Simulation summary

r²SCAN predicts that orthorhombic Cs2MnTe2 in Ibam has a formation energy per atom of -1.13 eV per atom.
r²SCAN gives orthorhombic BaLi10Mg2 in Fmmm a formation energy per atom of 0.00 eV per atom.